We ran AMSET (on r2SCAN's bands) on calcium monoaluminate [P2₁, no. 4] (wavelength: 193, thickness: 2000, diameter: 50, bias: 3, gap: HSE06, bands: semilocal) and found that its photodiode electron mobility μ_n is 32.6 cm2/V·s and its hole mobility in the photodiode is 0.9 cm2/V·s.

We ran AMSET (on r2SCAN's bands) on ZrSi₂O₆ [C2/c, no. 15] (wavelength: 248, thickness: 2000, diameter: 50, bias: 3, gap: HSE06, bands: semilocal, hole mobility: 70) (remark: with an input set by hand) and found that its photodiode electron mobility μ_n is 2.3 cm2/V·s.